Ti in P6_3/mmc, no. 194, Be replacing Ti at the peak of the γ-surface path for a 1/3[-12-10] displacement on (10-10) by RPBE on r2SCAN geometries (remark: not checked against measurements) => E_seg at the site nearest the fault plane, negative for binding 0.372 eV, segregation energy at the lowest-energy site near the fault (negative = bound) -0.181 eV
one molybdenum atom incorporated on the nickel sublattice of NiAl at 1.4 Å below the aluminum-terminated (100) face by RPBE on rescaled rev-vdW-DF2 geometries (remark: the same calculation in rev-vdW-DF2 missed its lab check on pure metals) => segregation energy E_seg with respect to the same type of site at a depth of 4.3 Å (negative if this site is favoured) -0.73 eV
CdSe in P6_3mc, no. 186, Te replacing Se at the I_2 fault, (0001) plane,, q = 0 by r2SCAN (VASP) (remark: not checked against measurements) => E_seg at the site nearest the fault plane, negative for binding -0.009 eV
RhAl in Pm-3m, no. 221, cobalt on a rhodium site at an antiphase domain boundary lying on (110), R = 1/2[1-11], after in-plane sliding away from the ideal structure by PBEsol on r2SCAN geometries (remark: not checked against measurements; this method finds another magnetic state) => E_seg at the site nearest the fault plane, negative for binding 0.088 eV, segregation energy at the lowest-energy site near the fault (negative = bound) 0.030 eV
C in Fd-3m, no. 227, vanadium on a carbon site at a coherent twin boundary (CTB) on (111), q = +1 by DFT-r2SCAN (remark: not checked against measurements; the charge may not stay on the guest; a lower structure may be missing) => E_seg at the site nearest the fault plane, negative for binding 0.121 eV, segregation energy at the lowest-energy site near the fault (negative = bound) -0.440 eV
Hf in place of one Si atom 2.1 Å below the Sc-terminated ScSi(010) surface, axes c < a < b, Hf relaxes off the site by BEEF-vdW on rescaled rev-vdW-DF2 geometries (remark: the same calculation in rev-vdW-DF2 missed its lab check on pure metals; a host atom moved far off its site; reference state: run without spin, though it may be magnetic) => segregation energy E_seg with respect to the same type of site at a depth of 5.4 Å (negative if this site is favoured) -0.61 eV
AlN in P63mc, interstitial H at the I2 stacking fault on (0001), charge +1 by PBEsol on r2SCAN geometries (remark: not checked against measurements) => minimum segregation energy over sites in the planar fault, for the side of the polar fault on which the defect has the lower energy, negative if bound to the fault -0.067 eV, segregation energy (on the site near the fault that is lowest in r2SCAN, but not in this method, negative if bound, from the side of the polar fault on which the guest's energy is lower) -0.019 eV
Ag in Fm-3m, no. 225, Ag vacancy at the (111) coherent twin boundary by PBEsol on rescaled r2SCAN geometries (VASP) (remark: not checked against measurements) => E_seg at the site nearest the fault plane, negative for binding 0.001 eV